PBEsol run on orthorhombic nickel platinum silicide (Ni5PtSi3) (Amm2, No. 38) finished: Ni–neighbour distance averaged over the 4 closest atoms = 2.372 angstrom